Relaxed structures from a DFT study of these cases:
- an N dangling bond (backed by three Ga) with Se in place of the N near the interface of SiO2 on the polar faces of Al0.25Ga0.75N
- an N dangling bond (backed by three Ga) near the interface of SiO2 on the polar faces of Al0.25Ga0.75N

They can include metastable forms and reference structures, such as a clean host or a free molecule. Learned potentials proposed many of the starting structures, and made any amorphous part.

A periodic cell (Al20Ga59H5N74O73SeSi33, charge +2), relaxed in r2SCAN:
265
Lattice="11.4786 0 0 -0.4415 11.4701 0 0.8757 -0.6175 24.9292" pbc="T T T"
Se 4.156 2.655 0.255
N 2.282 8.844 0.403
N 8.53 7.214 0.483
N 4.655 10.989 0.528
N 5.444 7.948 0.632
N 9.396 4.172 0.674
N 3.332 5.802 0.692
N 0.181 6.425 0.677
N 1.812 0.319 0.803
N 7.288 1.908 0.821
N 0.976 3.384 0.811
N 6.331 5.032 0.782
N 7.784 10.34 0.827
N 10.374 1.117 0.907
N 10.715 9.538 0.864
Ga 10.316 7.7 1.249
Ga 4.1 9.261 1.201
Ga 6.791 0.093 1.329
Ga 3.682 0.573 1.291
Ga 8.124 5.482 1.326
Ga 1.91 7.085 1.256
Ga 7.238 8.543 1.312
Al 1.005 10.002 1.302
Al 0.592 1.623 1.434
Ga 9.062 2.392 1.419
Ga 2.569 4.216 1.398
Ga 11.119 4.71 1.355
Al 5.04 6.242 1.416
Ga 6.124 3.265 1.464
Al 9.476 10.851 1.452
N 3.724 0.846 3.208
N 1.987 7.012 3.231
N 10.293 7.713 3.213
N 7.172 8.492 3.247
N 4.116 9.225 3.194
N 1.109 9.97 3.196
N 6.779 0.102 3.27
N 0.641 1.635 3.289
N 8.992 2.415 3.343
N 5.929 3.229 3.34
N 2.83 3.999 3.263
N 11.19 4.688 3.279
N 8.067 5.463 3.268
N 5.025 6.241 3.283
N 9.452 10.798 3.312
Ga 1.945 0.318 3.883
Ga 10.337 1.121 3.944
Ga 4.145 2.648 3.886
Ga 1.036 3.415 3.943
Al 6.34 4.998 3.935
Al 3.285 5.764 3.908
Ga 0.179 6.482 3.896
Ga 8.535 7.244 3.927
Al 5.443 8.008 3.889
Al 2.395 8.759 3.892
Ga 10.785 9.499 3.883
Ga 7.668 10.287 3.927
Ga 4.591 11.02 3.912
Ga 7.228 1.875 3.965
Ga 9.416 4.21 3.958
N 1.954 0.342 5.807
N 4.13 2.652 5.816
N 6.341 4.976 5.809
N 3.246 5.752 5.789
N 0.203 6.454 5.847
N 5.429 8.036 5.781
N 2.421 8.739 5.8
N 10.789 9.516 5.814
N 10.336 1.118 5.862
N 7.202 1.847 5.883
N 1.017 3.446 5.855
N 9.461 4.219 5.881
N 8.539 7.257 5.859
N 7.633 10.319 5.868
N 4.609 11.015 5.859
Al 1.944 6.984 6.431
Al 6.777 0.095 6.491
Ga 3.713 0.85 6.476
Ga 0.633 1.624 6.486
Ga 8.995 2.4 6.473
Ga 5.907 3.191 6.491
Ga 2.802 3.956 6.456
Al 11.206 4.7 6.468
Ga 8.096 5.47 6.537
Ga 5.025 6.252 6.516
Ga 10.322 7.749 6.485
Ga 7.19 8.517 6.521
Al 4.153 9.262 6.464
Ga 1.072 10.032 6.471
Ga 9.445 10.785 6.466
N 11.206 4.67 8.341
N 1.949 6.962 8.316
N 6.775 0.113 8.377
N 3.69 0.895 8.418
N 0.669 1.58 8.414
N 8.991 2.386 8.379
N 5.878 3.23 8.432
N 2.831 3.919 8.379
N 10.299 7.774 8.418
N 4.194 9.24 8.366
N 1.087 10.099 8.422
N 9.456 10.77 8.39
N 8.053 5.448 8.474
N 5.076 6.25 8.494
N 7.151 8.488 8.47
Ga 2.396 8.759 8.934
Ga 10.326 1.104 8.991
Ga 7.222 1.912 9.039
Al 4.133 2.679 8.954
Ga 9.437 4.168 9.034
Ga 3.288 5.688 9.045
Ga 0.142 6.466 8.963
Ga 7.676 10.29 9.023
Ga 4.576 11.051 9.042
Al 1.978 0.374 9.063
Ga 1.051 3.392 9.052
Al 6.336 4.953 9.144
Ga 8.534 7.246 9.124
Ga 10.798 9.544 9.1
Al 5.437 8.014 9.165
N 4.102 2.732 10.783
N 10.318 1.121 10.887
N 9.451 4.105 10.937
N 0.173 6.49 10.879
N 2.377 8.686 10.859
N 7.712 10.296 10.934
N 2.014 0.395 11.005
N 7.269 1.919 10.983
N 1.011 3.309 10.989
N 3.219 5.723 11.021
N 4.548 11.03 11.02
N 6.333 4.933 11.097
N 8.554 7.248 11.057
N 5.359 8.08 11.148
N 10.848 9.584 11.09
Al 1.893 6.955 11.222
Ga 6.81 0.116 11.539
Ga 3.826 1.011 11.54
Ga 11.215 4.672 11.536
Al 0.568 1.538 11.577
Al 9.038 2.371 11.572
Ga 5.834 3.086 11.592
Ga 1.201 10.058 11.603
Ga 9.451 10.835 11.57
Ga 2.765 3.894 11.667
Ga 8.178 5.41 11.675
Ga 7.233 8.543 11.702
Al 3.96 9.34 11.661
Ga 4.992 6.215 11.81
Ga 10.349 7.744 11.762
O 5.066 1.963 13.033
O 2.671 9.763 13.099
O 11.724 0.931 13.185
H 2.815 3.79 13.185
O 6.952 -0.061 13.309
O 9.328 2.125 13.26
O 11.409 5.137 13.272
H 10.557 7.859 13.274
O 8.711 5.253 13.385
O 7.526 8.912 13.47
O 5 6.008 13.631
O 9.094 11.028 13.751
Si 10.31 1.072 13.975
Si 7.503 10.405 14.061
Si 10.101 5.229 14.199
Si 5.205 2.266 14.647
O 3.285 7.688 14.572
Si 3.008 9.269 14.664
O 6.391 3.399 14.76
O 4.397 10.035 14.892
Si 4.15 6.355 14.959
O 3.736 2.72 15.147
O 10.16 3.988 15.226
O 10.113 6.542 15.186
O 3.006 5.236 15.271
O 10.644 1.448 15.509
O 5.604 1.012 15.57
O 6.912 10.469 15.581
O 1.162 3.239 15.692
Si 2.695 3.748 15.832
O 1.888 9.525 15.799
O 7.762 5.575 15.896
Si 5.361 10.91 15.852
Si 11.077 2.948 16.02
Si 7.126 4.061 16.059
O 5.053 6.604 16.327
Si 8.953 6.656 16.288
O 8.621 8.251 16.51
O 10.915 9.62 16.628
O 8.131 2.994 16.744
O 5.919 4.275 17.13
Si 0.963 9.363 17.132
Si 9.465 9.373 17.332
O 4.823 10.566 17.337
O 2.979 3.762 17.409
O 10.628 3.061 17.585
Si 5.598 5.775 17.648
O 8.632 10.741 17.614
O 9.471 6.183 17.756
O 1.089 7.909 17.887
Si 9.071 2.96 18.075
O 1.423 10.501 18.216
O 6.922 6.279 18.497
Si 3.146 4.618 18.743
O 4.396 5.649 18.719
O 9.859 8.885 18.837
Si 5.357 -0.443 18.878
Si 8.467 0.037 18.93
O 8.891 1.582 18.883
Si 8.43 5.769 18.924
O 1.844 5.543 18.996
O 6.887 -0.057 19.099
O 4.48 0.91 19.144
O 8.575 4.157 19.07
Si 1.388 7.068 19.259
Si 1.637 -0.366 19.707
O 2.012 1.205 19.832
O 3.412 3.452 19.835
O 4.44 9.764 19.81
Si 3.489 1.857 20.017
O 2.577 7.849 20.038
O 11.578 6.897 20.249
Si 9.919 9.829 20.161
O 11.156 10.86 20.163
O 8.905 6.461 20.315
O 8.615 10.761 20.254
Si 3.234 9.157 20.705
O 2.132 10.345 20.799
Si 10.197 7.132 21.025
O 10.02 8.716 21.316
O 4.071 1.789 21.55
O 5.992 -0.174 21.926
O 3.599 8.766 22.269
Si 4.942 0.866 22.474
O 10.183 6.498 22.573
O 6.157 8.641 23.043
O 1.669 7.134 23.131
O 5.495 4.111 23.306
O 8.899 4.18 23.294
O 11.577 4.166 23.268
O 10.129 1.908 23.403
O 2.857 4.557 23.373
O 7.457 6.267 23.382
O 4.769 6.549 23.431
Ga 6.037 10.375 23.434
O 3.993 -0.003 23.46
O 1.509 0.834 23.482
Si 2.627 8.337 23.507
O 8.201 -0.531 23.573
O 8.687 8.347 23.557
O 10.327 10.343 23.587
O 5.88 1.633 23.669
Ga 1.275 5.458 23.656
Si 9.059 6.801 23.679
O 1.661 9.658 23.66
Si 10.254 3.452 23.79
Ga 7.201 4.364 23.777
Si 4.288 5.043 23.82
Si 6.168 7.284 23.794
Ga 11.231 0.589 23.855
Si 2.515 -0.288 23.972
Si 8.861 9.876 23.991
H 8.191 1.263 24.726
H 1.88 2.764 24.714
H 11.555 9.024 24.773

A periodic cell (Al20Ga59H5N74O73SeSi33, charge +3, net moment 1 μB), relaxed in r2SCAN:
265
Lattice="11.4786 0 0 -0.4415 11.4701 0 0.8757 -0.6175 24.9292" pbc="T T T"
Se 4.158 2.653 0.253
N 2.285 8.842 0.403
N 8.534 7.212 0.481
N 4.659 10.987 0.527
N 5.448 7.947 0.63
N 9.401 4.171 0.676
N 3.337 5.8 0.693
N 0.187 6.423 0.68
N 1.817 0.317 0.804
N 7.293 1.906 0.821
N 0.98 3.382 0.814
N 6.336 5.03 0.784
N 7.789 10.337 0.826
N 10.378 1.115 0.909
N 10.719 9.537 0.865
Ga 10.321 7.698 1.249
Ga 4.104 9.259 1.198
Ga 6.796 0.091 1.327
Ga 3.686 0.571 1.289
Ga 8.129 5.48 1.326
Ga 1.915 7.083 1.256
Ga 7.242 8.542 1.311
Al 1.008 10 1.302
Al 0.596 1.621 1.435
Ga 9.066 2.391 1.419
Ga 2.574 4.213 1.396
Ga 11.124 4.708 1.357
Al 5.045 6.24 1.415
Ga 6.127 3.261 1.461
Al 9.481 10.849 1.452
N 3.728 0.843 3.208
N 1.992 7.01 3.233
N 10.298 7.711 3.215
N 7.178 8.49 3.248
N 4.12 9.223 3.194
N 1.113 9.968 3.199
N 6.785 0.099 3.271
N 0.645 1.632 3.292
N 8.998 2.412 3.346
N 5.934 3.225 3.339
N 2.834 3.997 3.263
N 11.194 4.687 3.283
N 8.073 5.462 3.269
N 5.03 6.239 3.283
N 9.456 10.795 3.314
Ga 1.95 0.315 3.881
Ga 10.342 1.118 3.942
Ga 4.15 2.645 3.881
Ga 1.042 3.412 3.939
Al 6.344 4.995 3.93
Al 3.289 5.762 3.904
Ga 0.184 6.481 3.894
Ga 8.54 7.242 3.924
Al 5.448 8.007 3.884
Al 2.4 8.757 3.89
Ga 10.789 9.497 3.882
Ga 7.673 10.285 3.925
Ga 4.596 11.018 3.907
Ga 7.232 1.872 3.96
Ga 9.42 4.207 3.956
N 1.958 0.338 5.809
N 4.135 2.648 5.814
N 6.345 4.973 5.807
N 3.251 5.75 5.789
N 5.436 8.035 5.779
N 2.426 8.738 5.804
N 10.793 9.512 5.819
N 10.34 1.113 5.865
N 7.207 1.844 5.883
N 1.022 3.442 5.856
N 9.466 4.215 5.883
N 0.208 6.452 5.852
N 8.544 7.255 5.861
N 7.64 10.316 5.871
N 4.615 11.014 5.859
Ga 2.809 3.953 6.446
Al 1.951 6.982 6.426
Al 6.782 0.093 6.485
Ga 3.718 0.847 6.469
Ga 0.638 1.619 6.48
Ga 9 2.395 6.466
Ga 5.912 3.186 6.481
Al 11.211 4.696 6.46
Ga 8.099 5.467 6.526
Ga 5.031 6.252 6.505
Ga 10.326 7.746 6.481
Ga 7.195 8.516 6.514
Al 4.16 9.261 6.458
Ga 1.076 10.03 6.466
Ga 9.451 10.782 6.465
N 11.213 4.666 8.34
N 1.957 6.962 8.32
N 6.782 0.11 8.377
N 3.692 0.89 8.416
N 0.673 1.575 8.415
N 8.998 2.381 8.379
N 5.882 3.224 8.428
N 2.839 3.916 8.373
N 10.303 7.769 8.428
N 4.203 9.238 8.364
N 1.087 10.094 8.427
N 9.464 10.766 8.4
N 8.054 5.445 8.47
N 5.082 6.251 8.489
N 7.158 8.487 8.471
Al 4.137 2.673 8.944
Ga 0.153 6.462 8.945
Ga 2.407 8.762 8.923
Ga 10.333 1.102 8.99
Ga 7.227 1.909 9.031
Ga 1.063 3.386 9.034
Ga 9.438 4.165 9.01
Ga 3.299 5.682 9.031
Ga 7.68 10.288 9.018
Ga 4.581 11.05 9.031
Al 1.982 0.37 9.059
Al 6.333 4.948 9.126
Ga 8.532 7.241 9.111
Ga 10.804 9.538 9.098
Al 5.446 8.013 9.158
N 4.104 2.726 10.777
N 10.325 1.121 10.897
N 9.454 4.112 10.921
N 0.196 6.481 10.88
N 2.391 8.691 10.852
N 7.719 10.293 10.935
N 2.014 0.39 11.007
N 7.278 1.918 10.984
N 1.022 3.307 10.978
N 3.235 5.72 11.013
N 4.554 11.03 11.014
N 6.324 4.925 11.083
N 8.542 7.233 11.063
N 10.855 9.571 11.134
Al 1.919 6.96 11.192
N 5.374 8.083 11.157
Ga 6.811 0.115 11.527
Ga 3.826 1.005 11.53
Ga 11.228 4.663 11.479
Al 0.58 1.541 11.577
Al 9.045 2.378 11.559
Ga 5.833 3.078 11.578
Ga 8.156 5.392 11.628
Ga 1.221 10.054 11.61
Ga 9.453 10.838 11.562
Ga 2.778 3.894 11.656
Ga 10.353 7.725 11.737
Ga 7.241 8.551 11.712
Al 3.974 9.342 11.652
Ga 4.999 6.215 11.804
O 5.065 1.96 13.029
O 2.677 9.767 13.096
O 11.741 0.983 13.206
H 2.808 3.803 13.177
O 6.947 -0.078 13.299
O 9.37 2.225 13.263
O 11.342 5.101 13.252
O 8.622 5.185 13.381
O 7.631 8.932 13.479
O 5.022 6.028 13.632
O 9.095 11.101 13.772
Si 10.323 1.136 13.975
Si 10.021 5.105 14.121
Si 7.523 10.432 14.065
H 10.073 7.429 14.519
Si 5.186 2.254 14.641
O 3.277 7.686 14.571
Si 3.013 9.27 14.657
O 6.369 3.394 14.776
O 4.409 10.019 14.889
Si 4.157 6.363 14.951
O 3.717 2.71 15.142
O 10 6.622 15.073
O 3.018 5.239 15.257
O 10.169 4.143 15.374
O 10.624 1.542 15.509
O 5.596 1.005 15.565
O 6.916 10.474 15.581
O 1.156 3.294 15.722
Si 2.709 3.76 15.838
O 1.881 9.524 15.784
O 7.74 5.577 15.852
Si 5.359 10.904 15.852
Si 11.086 3.001 16.076
Si 7.098 4.047 16.07
O 5.055 6.608 16.328
Si 8.826 6.68 16.331
O 8.607 8.28 16.485
O 10.909 9.584 16.594
O 8.145 3.019 16.745
Si 0.968 9.363 17.124
O 5.925 4.29 17.157
Si 9.469 9.403 17.335
O 4.815 10.559 17.332
O 3.021 3.78 17.406
O 10.628 3.075 17.635
O 8.647 10.771 17.605
Si 5.588 5.793 17.659
O 9.469 6.176 17.712
O 1.087 7.909 17.875
Si 9.063 2.967 18.097
O 1.402 10.512 18.196
O 6.948 6.316 18.45
O 4.409 5.661 18.745
Si 3.157 4.623 18.754
O 9.85 8.891 18.826
Si 5.348 -0.444 18.875
Si 8.46 0.043 18.935
O 8.869 1.593 18.896
Si 8.436 5.783 18.927
O 1.849 5.546 18.974
O 6.884 -0.066 19.079
O 4.481 0.915 19.133
O 8.565 4.177 19.074
Si 1.396 7.069 19.253
Si 1.632 -0.359 19.697
O 2.015 1.208 19.821
O 3.413 3.453 19.838
O 4.434 9.768 19.807
Si 3.493 1.857 20.019
O 2.586 7.849 20.022
O 11.145 10.876 20.135
O 11.582 6.895 20.234
Si 9.919 9.836 20.16
O 8.607 10.756 20.247
O 8.921 6.491 20.291
Si 3.231 9.156 20.706
O 2.117 10.335 20.781
Si 10.214 7.138 21.032
O 10.041 8.724 21.308
O 4.076 1.783 21.546
O 5.996 -0.176 21.922
O 3.593 8.764 22.264
Si 4.948 0.862 22.476
O 10.181 6.496 22.564
O 6.159 8.64 23.039
O 1.669 7.131 23.128
O 5.501 4.11 23.305
O 8.905 4.185 23.294
O 11.579 4.171 23.266
O 10.134 1.909 23.402
O 2.863 4.553 23.371
O 7.46 6.267 23.379
O 4.771 6.548 23.43
Ga 6.043 10.374 23.434
O 3.995 -0.01 23.454
O 1.513 0.833 23.482
Si 2.626 8.334 23.508
O 8.697 8.347 23.548
O 8.206 -0.534 23.569
O 10.332 10.345 23.582
O 5.883 1.63 23.668
Ga 1.283 5.454 23.661
Si 9.061 6.799 23.679
O 1.662 9.657 23.659
Si 10.259 3.453 23.791
Ga 7.206 4.363 23.78
Si 4.294 5.041 23.82
Si 6.169 7.284 23.793
Ga 11.234 0.591 23.859
Si 2.518 -0.289 23.974
Si 8.867 9.875 23.99
H 8.196 1.262 24.725
H 1.883 2.761 24.717
H 11.559 9.022 24.774

A periodic cell (Al20Ga59H5N74O73SeSi33, charge +3, net moment 1 μB), relaxed in r2SCAN:
265
Lattice="11.4786 0 0 -0.4415 11.4701 0 0.8757 -0.6175 24.9292" pbc="T T T"
Se 4.155 2.656 0.257
N 2.283 8.844 0.41
N 8.531 7.213 0.485
N 4.655 10.99 0.533
N 5.444 7.949 0.637
N 9.396 4.173 0.685
N 3.333 5.803 0.701
N 0.182 6.425 0.686
N 1.814 0.32 0.811
N 7.288 1.909 0.829
N 0.976 3.385 0.82
N 6.331 5.033 0.79
N 7.785 10.339 0.833
N 10.375 1.118 0.916
N 10.715 9.539 0.872
Ga 4.1 9.262 1.201
Ga 6.792 0.093 1.329
Ga 3.683 0.575 1.292
Ga 8.124 5.483 1.328
Ga 1.91 7.086 1.259
Ga 10.316 7.7 1.25
Ga 7.239 8.543 1.311
Al 1.006 10.003 1.304
Al 0.592 1.623 1.439
Ga 9.062 2.393 1.423
Ga 2.57 4.216 1.4
Ga 11.12 4.711 1.361
Al 5.041 6.243 1.419
Ga 6.123 3.265 1.466
Al 9.477 10.851 1.455
N 3.724 0.848 3.214
N 1.987 7.014 3.24
N 10.293 7.715 3.221
N 4.117 9.226 3.201
N 1.109 9.972 3.204
N 6.781 0.103 3.276
N 0.641 1.637 3.298
N 5.93 3.229 3.346
N 2.83 4 3.27
N 11.19 4.69 3.29
N 8.069 5.466 3.276
N 5.026 6.242 3.291
N 7.174 8.493 3.253
N 9.452 10.8 3.32
N 8.993 2.417 3.353
Ga 1.946 0.319 3.882
Ga 10.337 1.123 3.945
Ga 4.145 2.649 3.885
Ga 1.037 3.417 3.944
Al 6.34 4.999 3.934
Al 3.284 5.766 3.909
Ga 0.18 6.485 3.896
Ga 8.536 7.246 3.926
Al 5.444 8.011 3.888
Al 2.396 8.76 3.893
Ga 10.786 9.501 3.882
Ga 7.669 10.288 3.925
Ga 4.592 11.022 3.91
Ga 7.228 1.876 3.964
Ga 9.416 4.212 3.959
N 1.955 0.344 5.813
N 4.131 2.654 5.821
N 6.342 4.978 5.815
N 3.246 5.755 5.796
N 5.431 8.038 5.786
N 2.422 8.742 5.809
N 10.79 9.519 5.821
N 10.335 1.121 5.871
N 7.204 1.849 5.89
N 1.017 3.448 5.864
N 9.462 4.221 5.891
N 0.203 6.457 5.857
N 8.54 7.26 5.867
N 7.635 10.32 5.875
N 4.611 11.018 5.865
Al 1.946 6.987 6.43
Al 6.778 0.097 6.488
Ga 3.715 0.852 6.472
Ga 0.634 1.624 6.482
Ga 8.995 2.403 6.471
Ga 5.907 3.191 6.485
Ga 2.805 3.958 6.45
Al 11.206 4.704 6.466
Ga 8.096 5.473 6.529
Ga 5.026 6.256 6.508
Ga 10.324 7.753 6.481
Ga 7.19 8.521 6.516
Al 4.154 9.265 6.461
Ga 1.073 10.035 6.468
Ga 9.446 10.787 6.463
N 1.949 6.966 8.326
N 6.778 0.114 8.381
N 3.691 0.898 8.422
N 0.668 1.581 8.419
N 8.993 2.391 8.39
N 5.878 3.23 8.435
N 2.832 3.922 8.382
N 11.205 4.675 8.352
N 10.3 7.781 8.427
N 4.196 9.242 8.369
N 1.086 10.103 8.427
N 9.457 10.774 8.396
N 8.054 5.452 8.48
N 5.077 6.252 8.497
N 7.152 8.49 8.476
Al 4.134 2.679 8.95
Ga 2.399 8.767 8.931
Ga 10.329 1.106 8.992
Ga 7.221 1.912 9.036
Ga 1.056 3.39 9.038
Ga 9.433 4.175 9.024
Ga 3.291 5.69 9.036
Ga 0.146 6.473 8.957
Ga 7.678 10.294 9.021
Ga 4.576 11.053 9.038
Al 1.981 0.376 9.062
Al 6.332 4.953 9.133
Ga 8.535 7.252 9.114
Ga 10.803 9.551 9.1
Al 5.436 8.017 9.161
N 4.097 2.74 10.785
N 10.315 1.125 10.893
N 0.173 6.503 10.886
N 2.379 8.695 10.86
N 7.715 10.297 10.936
N 2.014 0.403 11.009
N 7.269 1.921 10.986
N 1.004 3.312 10.985
N 9.465 4.103 10.951
N 3.22 5.726 11.022
N 4.548 11.033 11.02
N 6.334 4.932 11.096
N 8.552 7.253 11.06
N 10.851 9.596 11.105
Al 1.9 6.968 11.215
N 5.359 8.082 11.153
Ga 6.803 0.117 11.54
Ga 3.825 1.013 11.546
Ga 11.233 4.684 11.528
Al 0.568 1.537 11.583
Al 9.029 2.362 11.59
Ga 5.832 3.084 11.595
Ga 2.769 3.902 11.65
Ga 1.21 10.068 11.619
Ga 9.446 10.839 11.59
Ga 8.152 5.432 11.657
Ga 7.222 8.555 11.707
Al 3.958 9.348 11.666
Ga 4.987 6.225 11.815
Ga 10.35 7.756 11.751
O 5.065 1.951 13.023
O 2.663 9.78 13.097
O 11.724 0.929 13.19
H 2.752 3.792 13.179
O 6.958 -0.062 13.306
O 9.337 2.132 13.274
O 11.421 5.126 13.271
H 10.515 7.862 13.277
O 8.748 5.188 13.356
O 7.532 8.914 13.473
O 5.007 5.989 13.628
O 9.094 11.032 13.753
Si 10.316 1.071 13.988
Si 7.501 10.407 14.072
Si 10.137 5.21 14.22
O 3.29 7.685 14.526
Si 5.204 2.257 14.64
O 6.398 3.384 14.742
Si 3.006 9.265 14.659
Si 4.144 6.353 14.948
O 4.4 10.025 14.882
O 3.733 2.732 15.116
O 10.094 6.552 15.148
O 2.993 5.237 15.248
O 10.187 3.99 15.25
O 10.65 1.445 15.519
O 5.588 1.004 15.565
O 6.902 10.47 15.585
O 1.172 3.23 15.709
Si 2.703 3.75 15.832
O 7.767 5.57 15.825
O 1.889 9.503 15.795
Si 5.347 10.902 15.858
Si 11.094 2.933 16.049
Si 7.126 4.057 16.041
O 5.038 6.606 16.317
Si 8.935 6.661 16.27
O 8.62 8.254 16.489
O 10.918 9.607 16.617
O 8.143 3.006 16.729
O 5.923 4.286 17.104
Si 0.965 9.352 17.133
Si 9.469 9.372 17.325
O 4.799 10.557 17.334
O 3.014 3.77 17.398
O 10.628 3.053 17.603
Si 5.593 5.78 17.639
O 8.639 10.741 17.6
O 9.464 6.163 17.719
O 1.088 7.899 17.885
Si 9.063 2.956 18.078
O 1.427 10.496 18.206
O 6.933 6.288 18.456
Si 3.155 4.615 18.747
O 4.409 5.644 18.723
O 9.851 8.874 18.827
Si 5.348 -0.454 18.88
Si 8.463 0.026 18.92
O 8.871 1.577 18.873
Si 8.431 5.769 18.909
O 1.85 5.536 18.982
O 6.884 -0.078 19.076
O 4.482 0.904 19.147
O 8.565 4.158 19.063
Si 1.39 7.059 19.259
Si 1.635 -0.372 19.701
O 2.012 1.198 19.825
O 3.412 3.444 19.831
O 4.436 9.756 19.812
Si 3.488 1.849 20.02
O 2.579 7.838 20.037
O 11.15 10.854 20.141
O 11.579 6.884 20.243
Si 9.916 9.822 20.151
O 8.611 10.752 20.242
O 8.909 6.466 20.291
Si 3.229 9.148 20.708
O 2.123 10.333 20.794
Si 10.198 7.126 21.021
O 10.024 8.712 21.308
O 4.065 1.785 21.553
O 5.992 -0.171 21.925
O 3.593 8.762 22.271
Si 4.941 0.865 22.477
O 10.174 6.491 22.564
O 6.155 8.642 23.047
O 1.662 7.135 23.141
O 5.494 4.11 23.315
O 8.9 4.184 23.306
O 11.576 4.166 23.278
O 10.126 1.908 23.416
O 2.857 4.555 23.382
O 7.454 6.267 23.386
O 4.767 6.55 23.438
Ga 6.04 10.377 23.433
O 3.994 -0.007 23.464
O 1.51 0.836 23.492
Si 2.624 8.336 23.512
O 8.203 -0.531 23.579
O 8.691 8.347 23.559
O 10.33 10.343 23.594
O 5.879 1.632 23.672
Ga 1.275 5.457 23.662
Si 9.058 6.799 23.678
O 1.661 9.659 23.671
Si 10.254 3.453 23.798
Ga 7.2 4.364 23.782
Si 4.288 5.043 23.826
Si 6.166 7.285 23.798
Ga 11.231 0.59 23.86
Si 2.516 -0.287 23.979
Si 8.863 9.875 23.994
H 8.194 1.265 24.733
H 1.878 2.764 24.723
H 11.554 9.025 24.781
